DFT results

amorphous InGaZnO4 of low density (5.24 g/cm³), Ga atom (neighbours O at 1.83, 1.83 and 1.87 Å; H at 1.62 Å; nearest metal Ga at 3.03 Å; 1.62 Å from the defect) at an O vacancy holding one H (charge -1; as H on metal; the missing O was bonded to 2 In and 1 Ga; nearest metals Ga at 1.8 Å, In at 2.2 Å, In at 2.5 Å, Ga at 3.2 Å and In at 3.5 Å); r²SCAN (remark: not checked against measurements; a learned potential made the glass; metals trap two of the electrons, and in HSE06 such forms are almost never as stable as charge +1; includes a lasting rearrangement of the glass; without the cell's charged background, about 0.2 eV higher per unit of positive charge; with the core hole its sign may differ); Ga 1s XPS binding energy shift (initial-state approximation) referenced to the mean of all Ga sites in the defect-free film 0.31 eV; ΔEB(Ga 1s, initial state) with respect to the same site in the defect-free cell 0.50 eV